Simulation summary

r2SCAN on r2SCAN+rVV10 geometries run on bare (10-10) face of GaN, surface N atom (bonded to 3 Ga, and to Si of the adsorbate; 0.2 Å above the adsorbate-free surface's top heavy atom) beside reacted SiCl4 (split into Cl3Si (on Ga and N) and Cl (on Ga)), adsorbed at an areal density of 1.01/nm² (remark: other products may be lower) finished: net Bader charge of the nitrogen atom in the ground state = -1.88 e, Bader charge on N in the core-hole state, including the charge of the hole = -1.51 e
r2SCAN on r2SCAN+rVV10 geometries run on bare (100) face of TiN, N atom (in C2H6N; bonded to 2 C, and to 2 Ti of the surface) of the adsorbed product of the step Hf(NMe2)3* → Hf(NMe2)2* + NMe2* (earlier: Hf(NMe2)4 dissociates at its bond to NMe2), adsorbed at an areal density of 0.86/nm² (remark: the program warned about the relaxation's electronic state; the product may have lower forms) finished: net Bader charge of the nitrogen atom in the ground state = -1.24 e, Bader charge on N in the core-hole state, including the charge of the hole = -1.20 e, Bader electron gain ΔN of the adsorbate in response to core ionization (overestimates the transferred charge) = 0.63
r²SCAN run on wurtzite aluminum nitride, Ga_Al–Hf_Al center, defect charge of +1 finished: QTAIM charge of a single N atom 1.2 Å away from the defect centre = -2.02 e, QTAIM charge of a single N atom 2.1 Å away from the defect centre = -2.19 e, mean Bader charge on 2 N atoms at 2.5 Å from the defect centre = -2.21 e, mean Bader charge on 2 N atoms at 3.1 Å from the defect centre = -2.19 e, QTAIM charge of a single N atom 3.4 Å away from the defect centre = -2.20 e, mean Bader charge on 2 Al atoms at 3.9 Å from the defect centre = 2.42 e